Calculated properties

Within rev-vdW-DF2, SiBr3I adsorbed on Si-terminated Mo3Si(110) (remark: this method missed its lab check) is found to have an energy of adsorption (negative = exothermic) of -0.90 eV and a formation energy w.r.t. HBr(g) + SiH4(g) + HI(g) + H2(g) of -3.80 eV. Cl solute at the Σ5(310)[001] STGB in fcc Cu (on a Cu site at a distance of 1.5 Å from the grain boundary plane, 1 solute atom per 0.81 nm² of boundary) was studied in r²SCAN (remark: this method missed its lab check), where its segregation energy from substitutional solution in bulk copper (negative when the solute is bound) equals -0.63 eV. The reaction O-H* + Hf(NMe2)4 → O-Hf(NMe2)3* + HNMe2 (Hf(NMe2)4 = tetrakis(dimethylamido)hafnium) at a full inhibitor layer of pyridine (bound by pyridine + H* → C5H6N*; 1.4 per nm²) on amorphous TiO2 with 4.1 OH per nm² (1.46 nm² cell, gas at 10 Pa) was studied in transition-state theory on r2SCAN+rVV10 (remark: not checked against measurements; includes a rearrangement of the surface; one patch of a glass that a learned potential made; the reference layer relaxed to a lower form; with estimated vibrations), where its Arrhenius desorption energy E_des of the gaseous product, T = 250 °C equals 0.74 eV, its log10 of the pre-exponential factor for product desorption in s⁻¹ at 250 °C equals 18.0 and its decadic logarithm of the rate constant for release of the gaseous product from the surface in s⁻¹ at 250 °C equals 10.9. N on O's site in amorphous In-Ga-Zn oxide (In:Ga:Zn = 2:3:1) (at an O site originally bonded to Ga at 1.83 Å, In at 2.01 Å, In at 2.33 Å) was studied in HSE06 (relaxed in HSE06) (remark: a learned potential made the glass; not checked against measurements, and a related check on crystals missed; one site in one model), where its effective two-electron correlation energy (U_eff) equals 0.26 eV. The reaction [C5H7O2]* + HfCl4 → Cl* + [C5H7O2]HfCl3 at a full inhibitor layer of acetylacetone (enol) (bound by Hacac + NH2* → C5H7O2* + NH3; 3.4 per nm²), less one molecule per cell, on amorphous Si3N4 film surface with NH2 and NH site densities of 4.3 and 4.3 nm⁻², respectively (1.16 nm² surface unit cell, gas-phase pressure of 10 Pa) was studied in transition-state theory on HSE06-D3(BJ)//r2SCAN+rVV10 (remark: not checked against measurements; an unconfirmed saddle; its edge-sharing tetrahedra may be unusually reactive; one patch of a glass that a learned potential made; the separated products may be too high; the slab has a lower form; with estimated vibrations), where its base-10 logarithm of the per-site net rate in s⁻¹ at 150 °C, assuming no competing reactions equals -12.5, its base-10 logarithm of the per-site net rate in s⁻¹ at 250 °C, assuming no competing reactions equals -7.9 and its base-10 logarithm of the per-site net rate in s⁻¹ at 350 °C, assuming no competing reactions equals -6.6. Within LAK on r2SCAN geometries, an O atom (bonded to 1 Ga and 3 Zn; to 1 Ga and 2 Zn without the defect; 3.81 Å from the defect) at an O vacancy (charge 0; the missing O was bonded to 1 In, 1 Ga and 2 Zn; nearest metals Ga at 1.7 Å, Zn at 1.8 Å, Zn at 2.3 Å, In at 2.4 Å and Zn at 3.2 Å) in a-InGaZnO4 (remark: such values missed their lab check; a learned potential made the glass) is found to have a C_Q(¹⁷O) of -2.54 MHz. Within PBEsol (partly with r2SCAN force constants) + T-matrix and Boltzmann transport, Re(Si) in c-silicon ([defect] = 1×10²⁰ cm⁻³, q = -1, ignoring scattering from mobile carriers) (remark: the same calculation in r2SCAN missed its lab check on dopants that give free carriers; from a small supercell, whose images affect the defect strongly) is found to have a κL (300 K, defect mass perturbation only) of 51.7 W/mK and a lattice thermal conductivity at room temperature with defect scattering from force-constant changes only of 96.8 W/mK. Within ωB97X-D3(BJ), gaseous MoOCl(NEt2)⁻ (doublet, anion of: chloro(diethylamido)oxomolybdenum) is found to have a Mo partial atomic charge (Hirshfeld) of 0.27 e, an O partial atomic charge (Hirshfeld) of -0.46 e, a Cl partial atomic charge (Hirshfeld) of -0.42 e, a net Hirshfeld charge on the diethylamide ligand of -0.39 e, an integrated spin density on the Mo atom (Hirshfeld partitioning) of 0.89 and an integrated spin density on the O atom (Hirshfeld partitioning) of -0.02. (cyclopentadienyl)tris(dimethylamido)hafnium adsorbed on a full inhibitor layer of aniline (bound by aniline + OH* → C6H6N* + H2O; 4.2 per nm²) on a-HfO2 with a surface OH coverage of 6.7 per nm² (lateral cell area: 1.19 nm²) was studied in transition-state theory on optB88-vdW//r2SCAN+rVV10 (remark: not checked against measurements; one patch of a glass that a learned potential made; with estimated vibrations), where its base-10 logarithm of the rate constant for desorption of the intact molecule in s⁻¹ at 150 °C equals 9.0, its base-10 logarithm of the rate constant for desorption of the intact molecule in s⁻¹ at 250 °C equals 11.0 and its base-10 logarithm of the rate constant for desorption of the intact molecule in s⁻¹ at 350 °C equals 12.3. a free-standing Hf0.5Zr0.5O2 slab (parent phase: polar orthorhombic Pca21, orientation: (111), cation layers: 5) (P ∥ c, alternating Hf/Zr planes, 1 H2O(ads)/45 Å² on each face) was studied in r2SCAN+rVV10 (remark: not checked against measurements), where its mean d(M–O_2c) at the P⁺ surface equals 2.06 angstrom, its average q_Bader of O bound to 2 cations (P+ face) equals -1.31 e, its mean d(M–O_3c) at the P⁺ surface equals 2.12 angstrom, its average q_Bader of O bound to 3 cations (P+ face) equals -1.32 e, its mean d(M–O_4c) at the P⁺ surface equals 2.17 angstrom and its average q_Bader of O bound to 4 cations (P+ face) equals -1.35 e. Hf0.5Zr0.5O2:(Ge,Ti) in the polar Pca2₁ phase, on 3.12% and 3.12% of cation sites respectively (fully relaxed, one Hf15Zr15GeTiO64 special quasirandom structure (SQS), single-domain, x_1 along the long axis and x_3 along P, with P referenced to fluorite) was studied in r2SCAN+rVV10 (remark: not checked against measurements), where its piezoelectric stress coefficient e33 equals -1.86 C m⁻², its piezoelectric stress coefficient e31 equals -2.60 C m⁻², its piezoelectric stress coefficient e32 equals -2.04 C m⁻², its piezoelectric stress coefficient e15 equals -0.46 C m⁻² and its piezoelectric stress coefficient e24 equals 0.80 C m⁻². Within transition-state theory on ωB97M-V//r2SCAN+rVV10, the reaction Si-H* + aniline → Si-NHPh* + H2 on 4H-SiC(0001), with one H on each top Si atom (0.98 nm² cell, gas at 10 Pa) (remark: r2SCAN+rVV10 missed its lab check on sticking probabilities; on the hexagonally stacked one of this polytype's two terraces) is found to have a base-10 logarithm of the per-site net rate in s⁻¹ at 150 °C, assuming no competing reactions of -19.9, a base-10 logarithm of the per-site net rate in s⁻¹ at 250 °C, assuming no competing reactions of -16.3, a base-10 logarithm of the per-site net rate in s⁻¹ at 350 °C, assuming no competing reactions of -13.8 and a base-10 logarithm of the per-site net rate in s⁻¹ at 450 °C, assuming no competing reactions of -12.0.